First-principles data

orthorhombic La-Au compound LaAu (space group Pnma) by r2SCAN meta-GGA → DOS within ~0.2 eV of E_F 0.783 states/eV per atom